Computed values

LaC$_3$O$_6$H$_3$ (space group R3m, No. 160); vdW-DF-C09; formation energy: -1.5 eV atom⁻¹
Li$_3$PSSe$_3$ (space group Cm, No. 8); SevenNet-0 (machine-learned potential); formation energy: -0.8 eV atom⁻¹
AlAsGaInP$_2$ (space group C222$_1$, No. 20); SCAN (remark: doubtful: it includes the strain energy of another functional's geometry); formation energy: -0.5 eV atom⁻¹
Ag$_2$AuSr (space group R3m, No. 160); r2SCAN meta-GGA; formation energy: -0.4 eV atom⁻¹
Hg$_2$MgPbS$_4$ (space group I-4, No. 82); PET-MAD-S 1.6 (machine-learned potential); formation energy: -0.6 eV atom⁻¹
Au$_5$W (space group Cmmm, No. 65); optB86b-vdW; formation energy: 0.4 eV atom⁻¹
BaSn$_2$ (space group P6$_3$/mmc, No. 194); MACE-MPA-0 (machine-learned potential); formation energy: -0.6 eV atom⁻¹
CdS$_4$TeZn$_4$ (space group R3m, No. 160); PET-MAD-S 1.6+D3(BJ) (machine-learned potential); formation energy: -0.9 eV atom⁻¹
AgBa$_2$Br$_5$ (space group C2/c, No. 15); optB88-vdW (remark: doubtful: it includes the strain energy of another functional's geometry); formation energy: -2.1 eV atom⁻¹
Cu$_4$MgPt (space group F-43m, No. 216); DFT (PBEsol); formation energy: -0.2 eV atom⁻¹
Cl$_2$O$_4$PbSb$_2$Sr (space group Amm2, No. 38); r2SCAN meta-GGA; formation energy: -1.9 eV atom⁻¹
VReP2 (space group P-3m1); DFT (PBEsol); formation energy: -0.6 eV atom⁻¹